Calculated properties

crystal	symmetry	functional	result
Ag2AlF6Li	Fm-3m, No. 225	r²SCAN	V_zz at the Li nucleus 0.00 ×10²¹ V/m²; V_zz at the Ag nucleus 0.00 ×10²¹ V/m²; V_zz at the Al nucleus 0.00 ×10²¹ V/m²; V_zz at the F nucleus 4.99 ×10²¹ V/m²; quadrupole asymmetry parameter for fluorine 0.00
AgC2O6Sc	C2/c, No. 15	r²SCAN	V_zz at the Ag nucleus -14.3 ×10²¹ V/m²; quadrupole asymmetry parameter for silver 0.49; V_zz at the Sc nucleus 1.79 ×10²¹ V/m²; quadrupole asymmetry parameter for scandium 0.51; magnitude of C_Q(Sc) 9.53 MHz; highest-frequency Sc NQR line 1.99 MHz
Co5O8Sb	C2/c, No. 15	r²SCAN+U	V_zz at the Sb nucleus -1.86 ×10²¹ V/m²; quadrupole asymmetry parameter for antimony 0.76; magnitude of C_Q(Sb) 24.4 MHz; highest-frequency Sb NQR line 6.73 MHz
Ag5Ba4Rh2	P2/m, No. 10	r²SCAN	V_zz at the Rh nucleus -5.76 ×10²¹ V/m²; quadrupole asymmetry parameter for rhodium 0.44
SmZn2	Imma, No. 74	r²SCAN	V_zz at the Zn nucleus 3.41 ×10²¹ V/m²; quadrupole asymmetry parameter for zinc 0.17; magnitude of C_Q(Zn) 10.1 MHz; highest-frequency Zn NQR line 3.00 MHz
AsNb4Ni	P4/mcc, No. 124	r²SCAN	V_zz at the Nb nucleus 4.21 ×10²¹ V/m²; quadrupole asymmetry parameter for niobium 0.58; magnitude of C_Q(Nb) 32.5 MHz; highest-frequency Nb NQR line 5.27 MHz; V_zz at the Ni nucleus 5.12 ×10²¹ V/m²; quadrupole asymmetry parameter for nickel 0.00
C2Mn4SiZn	P-6m2, No. 187	r²SCAN	V_zz at the C nucleus 0.39 ×10²¹ V/m²; quadrupole asymmetry parameter for carbon 0.00
C10H16MoN6	P-1, No. 2	r²SCAN+rVV10	V_zz at the Mo nucleus 34.3 ×10²¹ V/m²; quadrupole asymmetry parameter for molybdenum 0.14; magnitude of C_Q(Mo) 18.3 MHz; highest-frequency Mo NQR line 5.45 MHz
FeK3O8P2	P-3m1, No. 164	r²SCAN+U	V_zz at the Fe nucleus 1.91 ×10²¹ V/m²; quadrupole asymmetry parameter for iron 0.01; V_zz at the P nucleus -3.13 ×10²¹ V/m²; quadrupole asymmetry parameter for phosphorus 0.01
Bi2O9Ra3Sr	P-3m1, No. 164	r²SCAN	V_zz at the Sr nucleus -2.89 ×10²¹ V/m²; quadrupole asymmetry parameter for strontium 0.00; magnitude of C_Q(Sr) 21.3 MHz; highest-frequency Sr NQR line 3.55 MHz; V_zz at the Bi nucleus 14.9 ×10²¹ V/m²; quadrupole asymmetry parameter for bismuth 0.00
Al2Ni9Pd	P4/mmm, No. 123	r²SCAN	V_zz at the Pd nucleus -1.46 ×10²¹ V/m²; quadrupole asymmetry parameter for palladium 0.00; magnitude of C_Q(Pd) 23.2 MHz; highest-frequency Pd NQR line 6.97 MHz; V_zz at the Al nucleus -0.14 ×10²¹ V/m²; quadrupole asymmetry parameter for aluminum 0.00
C2NiSc	P4/nmm, No. 129	r²SCAN	V_zz at the Sc nucleus -0.63 ×10²¹ V/m²; quadrupole asymmetry parameter for scandium 0.00; magnitude of C_Q(Sc) 3.34 MHz; highest-frequency Sc NQR line 0.715 MHz; V_zz at the Ni nucleus 0.92 ×10²¹ V/m²; quadrupole asymmetry parameter for nickel 0.00